rhombohedral H$_{6}$HfNa$_{2}$O$_{6}$ (space group R-3, #148) was studied in r2SCAN+rVV10 shifted to the HSE06 gap, where its direct absorption onset at α = 1 μm⁻¹ equals 6.57 eV, its theoretical absorption threshold measured from the band-gap energy equals 0.03 eV, its direct absorption onset at α = 10 μm⁻¹ equals 7.52 eV, its direct contribution to the absorption coefficient at 589 nm equals 0.00 per μm and its ideal solar conversion efficiency of a 0.5 micron thick PV cell without phonon-assisted absorption equals 0.0 %.
rhombohedral K$_{4}$Ac$_{3}$BiO$_{8}$ (potassium actinium bismuth oxide) (space group R-3m, #166) was studied in r2SCAN shifted to the HSE06 gap, where its direct absorption onset at α = 1 μm⁻¹ equals 4.57 eV, its theoretical absorption threshold measured from the band-gap energy equals 0.14 eV, its direct absorption onset at α = 10 μm⁻¹ equals 4.57 eV, its direct contribution to the absorption coefficient at 589 nm equals 0.00 per μm and its ideal solar conversion efficiency of a 0.5 micron thick PV cell without phonon-assisted absorption equals 0.0 %.
NaMgGa(SO4)3 (space group R3c) was studied in r2SCAN shifted to the HSE06 gap, where its direct absorption onset at α = 1 μm⁻¹ equals 6.48 eV, its theoretical absorption threshold measured from the band-gap energy equals 0.63 eV, its direct absorption onset at α = 10 μm⁻¹ equals 8.25 eV, its direct contribution to the absorption coefficient at 589 nm equals 0.00 per μm and its ideal solar conversion efficiency of a 0.5 micron thick PV cell without phonon-assisted absorption equals 0.0 %.
bromapatite (BrCa$_{5}$O$_{12}$P$_{3}$) was studied in r2SCAN shifted to the HSE06 gap, where its direct absorption onset at α = 1 μm⁻¹ equals 6.46 eV, its theoretical absorption threshold measured from the band-gap energy equals 0.21 eV, its direct absorption onset at α = 10 μm⁻¹ equals 7.49 eV, its direct contribution to the absorption coefficient at 589 nm equals 0.00 per μm and its ideal solar conversion efficiency of a 0.5 micron thick PV cell without phonon-assisted absorption equals 0.0 %.
monoclinic B$_{2}$O$_{6}$TiZn (space group P2$_{1}$/c, #14) was studied in r2SCAN shifted to the HSE06 gap, where its direct absorption onset at α = 1 μm⁻¹ equals 4.50 eV, its theoretical absorption threshold measured from the band-gap energy equals 0.11 eV, its direct absorption onset at α = 10 μm⁻¹ equals 4.66 eV, its direct contribution to the absorption coefficient at 589 nm equals 0.00 per μm and its ideal solar conversion efficiency of a 0.5 micron thick PV cell without phonon-assisted absorption equals 0.0 %.
monoclinic Br$_{6}$Ca$_{3}$Cl$_{2}$Pb (space group C2/m, #12) was studied in r2SCAN shifted to the HSE06 gap + spin-orbit coupling, where its direct absorption onset at α = 1 μm⁻¹ equals 4.00 eV, its theoretical absorption threshold measured from the band-gap energy equals 0.15 eV, its direct absorption onset at α = 10 μm⁻¹ equals 4.14 eV, its direct contribution to the absorption coefficient at 589 nm equals 0.00 per μm and its ideal solar conversion efficiency of a 0.5 micron thick PV cell without phonon-assisted absorption equals 0.0 %.
Within r2SCAN shifted to the HSE06 gap, K2Na2Sm4Ta2O13 (space group C2/c) (remark: 4f levels left out) is found to have a direct absorption onset at α = 1 μm⁻¹ of 5.96 eV, a theoretical absorption threshold measured from the band-gap energy of 0.39 eV, a direct absorption onset at α = 10 μm⁻¹ of 6.25 eV, a direct contribution to the absorption coefficient at 589 nm of 0.00 per μm and an ideal solar conversion efficiency of a 0.5 micron thick PV cell without phonon-assisted absorption of 0.0 %.
monoclinic LiAcNpO$_{5}$ (lithium actinium neptunium oxide) (space group C2/c, #15) was studied in r2SCAN shifted to the HSE06 gap, where its direct absorption onset at α = 1 μm⁻¹ equals 4.31 eV, its theoretical absorption threshold measured from the band-gap energy equals 0.45 eV, its direct absorption onset at α = 10 μm⁻¹ equals 5.02 eV, its direct contribution to the absorption coefficient at 589 nm equals 0.00 per μm and its ideal solar conversion efficiency of a 0.5 micron thick PV cell without phonon-assisted absorption equals 0.0 %.
Sc2In4O9 (space group P-3c1) was studied in r2SCAN shifted to the HSE06 gap, where its direct absorption onset at α = 1 μm⁻¹ equals 4.30 eV, its theoretical absorption threshold measured from the band-gap energy equals 0.29 eV, its direct absorption onset at α = 10 μm⁻¹ equals 4.97 eV, its direct contribution to the absorption coefficient at 589 nm equals 0.00 per μm and its ideal solar conversion efficiency of a 0.5 micron thick PV cell without phonon-assisted absorption equals 0.0 %.
LiPuO2(PO4) (space group P-1) was studied in r2SCAN shifted to the HSE06 gap, where its direct absorption onset at α = 1 μm⁻¹ equals 3.26 eV, its theoretical absorption threshold measured from the band-gap energy equals 0.10 eV, its direct absorption onset at α = 10 μm⁻¹ equals 3.87 eV, its direct contribution to the absorption coefficient at 589 nm equals 0.00 per μm and its ideal solar conversion efficiency of a 0.5 micron thick PV cell without phonon-assisted absorption equals 2.3 %.
Within r2SCAN shifted to the HSE06 gap, monoclinic B$_{2}$CaO$_{13}$S$_{3}$ (space group P2$_{1}$/m, #11) is found to have a direct absorption onset at α = 1 μm⁻¹ of 9.05 eV, a theoretical absorption threshold measured from the band-gap energy of 0.47 eV, a direct absorption onset at α = 10 μm⁻¹ of 9.29 eV, a direct contribution to the absorption coefficient at 589 nm of 0.00 per μm and an ideal solar conversion efficiency of a 0.5 micron thick PV cell without phonon-assisted absorption of 0.0 %.
triclinic BrClN (space group P-1, #2) was studied in r2SCAN+rVV10 shifted to the HSE06 gap, where its direct absorption onset at α = 1 μm⁻¹ equals 3.51 eV, its theoretical absorption threshold measured from the band-gap energy equals 0.47 eV, its direct absorption onset at α = 10 μm⁻¹ equals 3.81 eV, its direct contribution to the absorption coefficient at 589 nm equals 0.00 per μm and its ideal solar conversion efficiency of a 0.5 micron thick PV cell without phonon-assisted absorption equals 1.4 %.
monoclinic Ag$_{2}$ZnF$_{6}$ (silver zinc fluoride) (space group P2$_{1}$/c, #14) was studied in r2SCAN shifted to the HSE06 gap, where its direct absorption onset at α = 1 μm⁻¹ equals 2.84 eV, its theoretical absorption threshold measured from the band-gap energy equals 0.01 eV, its direct absorption onset at α = 10 μm⁻¹ equals 2.87 eV, its direct contribution to the absorption coefficient at 589 nm equals 0.00 per μm and its ideal solar conversion efficiency of a 0.5 micron thick PV cell without phonon-assisted absorption equals 6.5 %.
Within r2SCAN shifted to the HSE06 gap + spin-orbit coupling, BiScO3 (space group Pnma) is found to have a direct absorption onset at α = 1 μm⁻¹ of 3.60 eV, a theoretical absorption threshold measured from the band-gap energy of 0.07 eV, a direct absorption onset at α = 10 μm⁻¹ of 3.80 eV, a direct contribution to the absorption coefficient at 589 nm of 0.00 per μm and an ideal solar conversion efficiency of a 0.5 micron thick PV cell without phonon-assisted absorption of 0.9 %.
Within r2SCAN shifted to the HSE06 gap, monoclinic Cs$_{2}$BeO$_{2}$ (cesium beryllium oxide) (space group C2/m, #12) is found to have a direct absorption onset at α = 1 μm⁻¹ of 4.26 eV, a theoretical absorption threshold measured from the band-gap energy of 0.43 eV, a direct absorption onset at α = 10 μm⁻¹ of 5.08 eV, a direct contribution to the absorption coefficient at 589 nm of 0.00 per μm and an ideal solar conversion efficiency of a 0.5 micron thick PV cell without phonon-assisted absorption of 0.0 %.
CaUGe2O7 (space group C2) was studied in r2SCAN+U shifted to the HSE06 gap, where its direct absorption onset at α = 1 μm⁻¹ equals 3.30 eV, its theoretical absorption threshold measured from the band-gap energy equals 0.16 eV, its direct absorption onset at α = 10 μm⁻¹ equals 5.90 eV, its direct contribution to the absorption coefficient at 589 nm equals 0.00 per μm and its ideal solar conversion efficiency of a 0.5 micron thick PV cell without phonon-assisted absorption equals 1.1 %.
Within r2SCAN shifted to the HSE06 gap, trigonal BaZrNb$_{2}$O$_{8}$ (barium zirconium niobium oxide) (space group P-3m1, #164) is found to have a direct absorption onset at α = 1 μm⁻¹ of 5.81 eV, a theoretical absorption threshold measured from the band-gap energy of 0.19 eV, a direct absorption onset at α = 10 μm⁻¹ of 6.05 eV, a direct contribution to the absorption coefficient at 589 nm of 0.00 per μm and an ideal solar conversion efficiency of a 0.5 micron thick PV cell without phonon-assisted absorption of 0.0 %.
rhombohedral BiMg$_{2}$GaO$_{6}$ (bismuth magnesium gallium oxide) (space group R3, #146) was studied in r2SCAN shifted to the HSE06 gap, where its direct absorption onset at α = 1 μm⁻¹ equals 2.84 eV, its theoretical absorption threshold measured from the band-gap energy equals 0.13 eV, its direct absorption onset at α = 10 μm⁻¹ equals 3.36 eV, its direct contribution to the absorption coefficient at 589 nm equals 0.00 per μm and its ideal solar conversion efficiency of a 0.5 micron thick PV cell without phonon-assisted absorption equals 6.1 %.
Within r2SCAN shifted to the HSE06 gap + spin-orbit coupling, monoclinic BiCa$_{4}$O$_{13}$P$_{3}$ (space group P2$_{1}$/m, #11) is found to have a direct absorption onset at α = 1 μm⁻¹ of 4.84 eV, a theoretical absorption threshold measured from the band-gap energy of 0.16 eV, a direct absorption onset at α = 10 μm⁻¹ of 4.90 eV, a direct contribution to the absorption coefficient at 589 nm of 0.00 per μm and an ideal solar conversion efficiency of a 0.5 micron thick PV cell without phonon-assisted absorption of 0.0 %.
Within r2SCAN+rVV10 shifted to the HSE06 gap, orthorhombic Br$_{4}$GeLi$_{2}$ (space group Fdd2, #43) is found to have a direct absorption onset at α = 1 μm⁻¹ of 3.65 eV, a theoretical absorption threshold measured from the band-gap energy of 0.42 eV, a direct absorption onset at α = 10 μm⁻¹ of 3.73 eV, a direct contribution to the absorption coefficient at 589 nm of 0.00 per μm and an ideal solar conversion efficiency of a 0.5 micron thick PV cell without phonon-assisted absorption of 0.6 %.
monoclinic ordered In$_{0.25}$Al$_{0.75}$N (space group Cm, #8) was studied in r2SCAN shifted to the HSE06 gap, where its direct absorption onset at α = 1 μm⁻¹ equals 3.62 eV, its theoretical absorption threshold measured from the band-gap energy equals 0.12 eV, its direct absorption onset at α = 10 μm⁻¹ equals 4.61 eV, its direct contribution to the absorption coefficient at 589 nm equals 0.00 per μm and its ideal solar conversion efficiency of a 0.5 micron thick PV cell without phonon-assisted absorption equals 0.9 %.
tetragonal Mg$_{6}$NiMnO$_{8}$ (magnesium nickel manganese oxide) (space group P4/mmm, #123) was studied in r2SCAN+U shifted to the HSE06 gap, where its direct absorption onset at α = 1 μm⁻¹ equals 3.60 eV, its theoretical absorption threshold measured from the band-gap energy equals 0.31 eV, its direct absorption onset at α = 10 μm⁻¹ equals 5.74 eV, its direct contribution to the absorption coefficient at 589 nm equals 0.00 per μm and its ideal solar conversion efficiency of a 0.5 micron thick PV cell without phonon-assisted absorption equals 0.6 %.
Within r2SCAN+rVV10 shifted to the HSE06 gap, matlockite-type CaFI (space group P4/nmm, #129) is found to have a direct absorption onset at α = 1 μm⁻¹ of 5.48 eV, a theoretical absorption threshold measured from the band-gap energy of 0.23 eV, a direct absorption onset at α = 10 μm⁻¹ of 5.75 eV, a direct contribution to the absorption coefficient at 589 nm of 0.00 per μm and an ideal solar conversion efficiency of a 0.5 micron thick PV cell without phonon-assisted absorption of 0.0 %.
Within r2SCAN shifted to the HSE06 gap, orthorhombic InO$_{4}$P (space group Pnma, #62) is found to have a direct absorption onset at α = 1 μm⁻¹ of 6.07 eV, a theoretical absorption threshold measured from the band-gap energy of 1.20 eV, a direct absorption onset at α = 10 μm⁻¹ of 6.86 eV, a direct contribution to the absorption coefficient at 589 nm of 0.00 per μm and an ideal solar conversion efficiency of a 0.5 micron thick PV cell without phonon-assisted absorption of 0.0 %.